At the RPBE + Boltzmann transport level, CrB-type ZrSi (remark: the same calculation in r2SCAN missed its lab check) shows an a-axis phonon-limited resistivity at 295 K of 15.2 uOhm cm, a ρ$_b$(295 K), phonon-limited of 14.7 uOhm cm, a phonon-limited electrical resistivity along c at 295 K of 11.5 uOhm cm and an orientationally averaged phonon-limited resistivity at 295 K of 13.6 uOhm cm. At the DFT (r2SCAN) level, the recoil ejection of H from the surface of H-passivated Si(111) (initially one H per top-layer Si) with HCl added at a coverage of 2.6 nm⁻² (H atom 0.70 Å below the topmost atom, with 1 H-Si bond to the surface, recoil along the outward surface normal, 1.15 nm² cell, 0 K) (remark: Bader's method divides the host's own bonds unreliably) shows a mean Bader charge on the bonded Si neighbors before the kick of 1.36 e. According to r2SCAN+rVV10, the reaction O-H* + GeCl4 → O-GeCl3* + HCl on dried amorphous SiO2, with strained, exposed Si and 1.4 free OH per nm² (1.45 nm² cell) (remark: not checked against measurements; one patch of a glass that a learned potential made; the slab has a lower form) has a reaction energy to the adsorbed products, relative to the separated reactants of -0.36 eV, a reaction energy including product desorption, relative to the separated reactants of -0.08 eV and a ΔE$_{des}$ (gaseous product) of 0.27 eV. According to rev-vdW-DF2, the surface reaction Al(C$_2$H$_5$)F$_2$_ads → Al(C$_2$H$_5$)F_ads + F_ads on CoAl(110), Al/Co termination has an Al–F distance in the transition state, breaking bond of 2.67 Å, a TS imaginary mode frequency with a frozen slab (absolute value) of 118 1/cm, a Bader charge on the adsorbate in the transition state (net) of -0.45 e and a zero-point energy correction to the forward activation energy of -0.02 eV. According to DFT (r2SCAN), an O atom (bonded to 2 Ga; to 1 In and 2 Ga without the defect; 2.48 Å from the defect) at an O vacancy (charge +2; the missing O was bonded to 1 In and 1 Ga; nearest metals In at 2.4 Å, Ga at 2.5 Å, In at 3.0 Å, Ga at 3.3 Å and Zn at 3.3 Å) in a-InGaZnO$_4$ at a low density of 4.75 g/cm³ (remark: not checked against measurements; a learned potential made the glass; includes a lasting rearrangement of the glass; without the cell's charged background, about 0.2 eV higher per unit of positive charge; with the core hole its sign may differ) has an O 1s binding energy shift in the initial-state approximation, relative to the O mean in the pristine film of 0.30 eV and an initial-state oxygen 1s core-electron binding energy minus that of the same atom without the defect of -0.01 eV. At the hybrid DFT (HSE06) level, a Cl$_\text{O}$-V$_\text{O}$ pair in baddeleyite (ZrO$_2$) (charge -2, spin 1/2, on the O site with 4 Zr at a mean 2.21 Å and the O site with 3 Zr at a mean 2.09 Å, about C1 symmetry, nucleus: Zr with 6 O at 2.06 to 2.26 Å, 3.47 Å from the atom with the most spin) (remark: hardly checked against measurements for such a metal; the orbital term is left out, and may be large; the isotropic part lacks core polarization) shows a ⁹¹Zr dipolar hyperfine term T (A∥ = a$_{iso}$ + 2T) of -4.52 MHz. According to a collision-limit estimate on ωB97M-V//PBE0-D3(BJ), the gas-phase reaction CoCp(C2H4)(CO) → CoCp(CO) + C2H4 (remark: not checked against measurements; unsure, as CCSD(T) disagrees) has an upper-bound log10 k(p→∞) at 200 °C, with k in s⁻¹ of 10.3, an upper-bound log10 k(p→∞) at 300 °C, with k in s⁻¹ of 11.9 and an upper-bound log10 k(p→∞) at 400 °C, with k in s⁻¹ of 13.0. According to DFT (PBEsol), the band of the antisymmetric Ga-N stretch of NH bonded to three Ga (mixed with the skeletal bend at NH bonded to three Ga; skeletal bend at Ga bonded to F and three N; 11 modes per cell) on GaN(10-10), with one F on each top Ga and one H on each top N (simulation cell of 1.0 nm²) (remark: not checked against measurements; less sure, as it couples to atoms that were held) has an out-of-plane IR intensity per cell of 1.8 km/mol. At the rev-vdW-DF2 level, an adlayer of CO on Si-terminated TiSi(210) (axes b < c < a) (0.97 nm² cell) (remark: not checked against measurements; at best metastable in rev-vdW-DF2; a forced packing, past saturation) shows an average E$_{ads}$ at 16.4 adsorbates/nm², negative for exothermic adsorption of -0.51 eV. At the PBE0-D3(BJ) level, the gas-phase reaction GaH2Ph → GaH + C6H6 (remark: not checked against measurements) shows a heat of reaction at 298 K (ΔH, negative if exothermic) of 63.8 kJ/mol and a molar reaction entropy Δ_rS_m at 298 K and 1 bar of 121 J/(mol K). At the HSE06 ΔSCF on r2SCAN geometries level, a H$_\text{i}$-H$_\text{i}$ pair in hafnon (HfSiO$_4$) (charge -2, atom: Hf with 8 O at 2.10 to 2.33 Å, 2.9 Å from the defect) (remark: such values missed their lab check, which had only other elements; the frozen core may make Hf's shifts 10 to 20% too large) shows a Hf 4f core-level shift relative to the perfect crystal of -0.97 eV. At the RPBE + transition-state theory with r2SCAN vibrations level, the Ru adatom on a CsCl-type RuSi(110) surface terminated by both Ru and Si atoms (ideal truncation of the bulk crystal) (remark: the same calculation in r2SCAN missed its lab check on pure metals' adatoms; its lowest form is Ru on Si's site plus Si adatom; uses lower magnetic states in which it wasn't relaxed) shows a log10 of the in-plane defect diffusivity perpendicular to [001] in cm²/s at 300 °C of -13.2, a log₁₀ δD (surface mass transport, cm³/s, 100 °C, across [001], stoichiometric) of -62.4, a log₁₀ δD (surface mass transport, cm³/s, 300 °C, across [001], stoichiometric) of -43.7 and a log₁₀ δD (surface mass transport, cm³/s, 400 °C, across [001], stoichiometric) of -38.6.